{"formula": "CaCoB4", "sg": "Pbam", "xc": "r2SCAN", "interband ε2 (0.5 eV)": 14, "interband ε2 (0.75 eV)": 15, "interband ε2 (1 eV)": 15, "interband ε2 (1.25 eV)": 12, "interband ε2 (1.5 eV)": 14, "interband ε2 (2 eV)": 16}
{"formula": "EuAg2GeSe4", "sg": "I222", "xc": "HSE06", "calculated band gap [eV]": 0.64}
{"formula": "C11H15Cl2NO2", "sg": "P21", "xc": "r2SCAN+rVV10", "elastic constant (C46) [GPa]": 0.9}
{"formula": "anatase-type SnO2", "xc": "r2SCAN", "energy of formation [eV per atom]": -1.78, "observed": "SnO2 (rutile, P42/mnm): formation enthalpy = -138.8 kcal/mol, or -2.006 eV/atom"}
{"formula": "LaNi3ZnAl", "sg": "P2/m", "xc": "r2SCAN", "nearest neighbours (Ni–Al) [Å]": 2.49, "nearest neighbours (Ni–Ni) [Å]": 2.49, "nearest neighbours (Ni–Zn) [Å]": 2.56, "nearest neighbours (La–Ni) [Å]": 2.97}
{"formula": "Mg3AuN", "sg": "Pm-3m", "xc": "r2SCAN", "remark": "metallic, and in good metals electrons carry most of the heat", "electronic thermal conductivity by Wiedemann Franz at 300 K [W/(m K)]": 58, "bulk over shear modulus": 1.73, "longitudinal sound speed [km/s]": 5.15, "transverse sound speed [km/s]": 2.94, "mean sound speed [km/s]": 3.27, "Debye temperature [K]": 393, "minimum lattice thermal conductivity [W/(m K)]": 1.0}
{"formula": "NaPuF4", "sg": "P4/mmm", "xc": "r2SCAN+U", "mean Bader charge (Na) [e]": 0.92, "mean Bader charge (Pu) [e]": 2.33, "mean Bader charge (F) [e]": -0.81}
{"formula": "Gd3Pt2Si4", "sg": "C2/m", "xc": "r2SCAN", "states at Fermi level with spin-orbit coupling [per eV per atom]": 0.42}
{"formula": "RbNa2VS4", "sg": "I-42m", "xc": "r2SCAN+rVV10", "mean electron mass [electron masses]": 1.40}
{"formula": "Ca3MgPd4", "sg": "P4/mmm", "xc": "r2SCAN", "mean Bader charge (Ca) [e]": 1.32, "mean Bader charge (Mg) [e]": 1.56, "mean Bader charge (Pd) [e]": -1.38}
{"formula": "MgAg7Zn4", "sg": "P-1", "xc": "r2SCAN", "elastic constant (C24) [GPa]": 0.7, "elastic constant (C25) [GPa]": -20.7, "elastic constant (C26) [GPa]": 0.4, "elastic constant (C34) [GPa]": 3.8, "elastic constant (C35) [GPa]": 5.6, "elastic constant (C36) [GPa]": -1.0}
{"formula": "CaCr(PO4)2", "sg": "C2/m", "xc": "r2SCAN+U", "electrons per atom (filled shells, Cr 3d)": 3.9, "band centre from the valence band top (filled shells, Cr 3d) [eV]": -3.24, "electrons per atom (filled shells, P 3p)": 1.0, "band centre from the valence band top (filled shells, P 3p) [eV]": -5.32, "electrons per atom (filled shells, O 2p)": 5.0, "band centre from the valence band top (filled shells, O 2p) [eV]": -3.17}
{"formula": "C2H2K2N8O5", "sg": "Pnna", "xc": "r2SCAN+rVV10", "mean electron mass [electron masses]": 6.00}
{"formula": "C13H18N8", "sg": "P-1", "xc": "r2SCAN+rVV10 shifted to the HSE06 gap", "onset of direct absorption at 1 per μm [eV]": 4.16, "calculated onset above band gap [eV]": 0.11, "onset of direct absorption at 10 per μm [eV]": 4.30, "direct absorption at 589 nm [per μm]": 0.00, "efficiency of an ideal solar cell 0.5 μm thick by direct absorption [%]": 0.0}
{"formula": "PtZn8Ga2", "sg": "C2/m", "xc": "r2SCAN", "interband ε2 (3 eV)": 13, "interband ε2 (5 eV)": 3.9}
{"formula": "Sc3Pd2Au2", "sg": "C2/m", "xc": "r2SCAN", "mean Bader charge (Sc) [e]": 1.60, "mean Bader charge (Pd) [e]": -1.02, "mean Bader charge (Au) [e]": -1.37}